Compound, System, Theory, Remark, Result
H–Si(110) (one Si–H bond per top-layer atom), "surface Si atom (bonded to 3 Si, and to O of the adsorbate; level with the adsorbate-free surface's top heavy atom) beside reacted MoO2Cl2 (turned into Cl2HMoO2 (with H from the slab, on Si)), surface coverage 0.80 nm⁻²", r2SCAN ΔSCF on r2SCAN+rVV10 geometries, "its lab check passed, but had no case like this; other products may be lower", "EB(Si 2p3/2) (adsorbate-free surface E_vac = 0, calibrated to one experimental line) 104.83 eV; silicon 2p3/2 core-electron binding energy shift (ΔCEBE) from the same level in the substrate 0.95 eV; initial-state contribution to the substrate-referenced silicon 2p3/2 binding-energy shift 0.62 eV; core-hole screening contribution to the Si 2p3/2 BE shift relative to the substrate signal 0.33 eV"
"H/Si₀.₅Ge₀.₅(100)-(2×1) with two H per dimer, one on each atom", "surface Si atom (bonded to Si and Ge, and to 2 O of the adsorbate; level with the adsorbate-free surface's top heavy atom) beside intact adsorbed O3, surface coverage 0.82 nm⁻²", HSE06 ΔSCF on r2SCAN+rVV10 geometries, "one random arrangement of the alloy; at best metastable, as a reacted form is lower; a bond of the surface opens", "EB(Si 2p3/2) (adsorbate-free surface E_vac = 0, calibrated to one experimental line) 105.80 eV; silicon 2p3/2 core-electron binding energy shift (ΔCEBE) from the same level in the substrate 1.80 eV"